Computed values

According to r²SCAN, Zr6C2N [C2/m] has a crystal density of 6.37 g/cm^3, a decomposition energy (negative if stable) of 49 meV per atom, a cohesive energy per atom of 6.94 eV atom⁻¹ and a N(EF) of 0.74 per eV per atom. At the r²SCAN level, Pt3GaSi5 [P-1, #2] shows a magnetic moment per atom of 0.00 μB/atom. According to r2SCAN+rVV10, Zr2SbSe6 [P-31m, #162] has a cell volume per atom of 26.3 A^3/atom. According to r²SCAN, Ni2Pt2B [P63/mmc, #194] has a heat of formation of -0.11 eV atom⁻¹. According to r2SCAN+U, Ni10Ge3O16 [R-3m, #166] has a cell volume per atom of 9.8 A^3/atom. According to r²SCAN, KCuGeP2 [I-4m2, #119] has a crystal density of 3.77 g/cm^3, a decomposition energy (negative if stable) of 147 meV per atom, a cohesive energy per atom of 3.28 eV atom⁻¹ and a N(EF) of 0.32 per eV per atom. At the r2SCAN+rVV10 level, Tl2ThTe3 [Fddd, #70] shows a heat of formation of -0.93 eV atom⁻¹. At the r2SCANh level, Sr7Ta2O12 [P2/c, #13] shows a cell volume per atom of 15.5 A^3/atom. At the r²SCAN level, SrCdB8O14 [Pm, #6] shows a shear modulus G of 120 GPa and a modulus of elasticity of 281 GPa. At the r²SCAN level, CuNbO3 [C2/m] shows a crystal density of 4.71 g/cm^3, a decomposition energy (negative if stable) of 49 meV per atom and a cohesive energy per atom of 5.90 eV atom⁻¹. According to r²SCAN, Co15Ni2Sn [Cmcm, #63] has a cell volume per atom of 11.8 A^3/atom. At the HSE06 level, Be4As2O [I-42d, #122] shows a calculated energy band gap of 1.01 eV. According to r²SCAN, CsC6 [P63/mmc] has an elongation of the equilibrium crystal habit of 1, an equilibrium crystal shape (ECS) flatness of 7.2, a largest {hkl} Wulff area fraction of 80 %, an average surface energy γ_avg of the Wulff particle of 0.61 J m⁻², a nanoparticle formation energy (size 5 nm) of 0.046 eV atom⁻¹ and an equilibrium morphology sphericity of 0.52. According to HSE06, Gd3LuTi4O14 [R-3m, #166] has a calculated Eg^dir of 4.48 eV. According to a learned potential, on a structure that the potential relaxed and DFT didn't, CdSe3I2 [P-1, #2] has a V_MLIP (MLIP-relaxed geometry, not DFT-relaxed) of 32.82 A^3/atom, a MLFF formation energy E_form of the MLFF-optimised structure without DFT re-optimisation of -0.299 eV atom⁻¹ and a MLIP energy above competing phases (MLIP-relaxed structure, no DFT relaxation) of 55 meV per atom. At the r²SCAN level, the Nb2Se (001) surface [P4/nmm, #129] shows a surface energy of 0.08 J m⁻². According to r²SCAN, PdPtSe2 [P21/c, #14] has a cell volume per atom of 20.1 A^3/atom. According to r²SCAN, the hexagonal strontium nickelate (10-10) surface (spin-restricted) has a valence band maximum below the vacuum level of 4.45 eV. At the HSE06 level, Na4Cu6Cd2As4S13 [I-42m] shows a calculated energy band gap of 2.34 eV. At the RPBE level, Ni2In3 [P-3m1, #164] shows an energy of hydrogen adsorption with the revised Perdew–Burke–Ernzerhof (RPBE) functional of -0.20 eV, an adsorption energy of OH calculated with the RPBE functional of 0.20 eV and an E_ads(H) − E_ads(OH) (RPBE) of -0.40 eV. According to r2SCAN+rVV10, Sc3Hg2N2 [R-3m, #166] has an average surface energy γ_avg of the Wulff particle of 1.27 J m⁻², a largest {hkl} Wulff area fraction of 37 %, an equilibrium crystal shape (ECS) flatness of 1.1, an elongation of the equilibrium crystal habit of 1 and a nanoparticle formation energy (size 5 nm) of -1.265 eV atom⁻¹. According to HSE06, Ca4SnTe5 [P21/m, #11] has a calculated energy band gap of 1.17 eV. According to r²SCAN, the (100) surface of SrZn12 [Fm-3c] has a surface energy of 1.07 J m⁻². According to r2SCAN+rVV10, half-Heusler TiPtSn [F-43m] has a calculated energy band gap of 0.99 eV. According to HSE06, aluminum phosphide [Pm-3n, #223] has a heat of formation of -0.55 eV atom⁻¹. As measured, AlP (zinc blende, F-43m) has a formation enthalpy of -167 kJ/mol (298 K). According to r²SCAN, Y5Ni8Cu4 [Imm2] has a crystal density of 7.19 g/cm^3, a decomposition energy (negative if stable) of 45 meV per atom, a cohesive energy per atom of 4.59 eV atom⁻¹ and a N(EF) of 0.50 per eV per atom. At the HSE06 level, CaWN2 [P63/mmc] shows a calculated energy band gap of 0.67 eV. According to the study of doping limits (r2SCAN, against HSE06's band edges), Cu2ZnIn2S5 [Cm, #8] has an n-type doping limit below the conduction band minimum of 0.20 eV and a p-type doping limit above the VBM of 0.12 eV. At the r²SCAN level, TiNb2Mo2Tc2 [I4/mmm, #139] shows a heat of formation of -0.37 eV atom⁻¹. At the r²SCAN level, the Ni2GeAs (10-11) surface [P-6m2, #187] (slab: large) shows a H adsorption energy (r2SCAN) of -0.20 eV, an O adsorption energy (r2SCAN) of 0.68 eV and an E_ads(H) − E_ads(O) (r2SCAN) of -0.88 eV. At the r²SCAN level, Ti4Re2OsPd [P4/mmm, #123] shows an incompressibility of 231 GPa. At the r²SCAN level, Ta6MoN7 [P-6, #174] shows a heat of formation of -1.20 eV atom⁻¹.